Simulation summary

| Compound | Space group | System | Method | Strain energy Es [meV atom⁻¹] | Average of the two in-plane principal stresses (tension taken as positive) [GPa] |
|---|---|---|---|---|---|
| FrKI2 | R-3m | +1.5% biaxial strain in the (0001) plane | PET-MAD-S 1.6 (machine-learned potential) | 0.894 | 0.173 |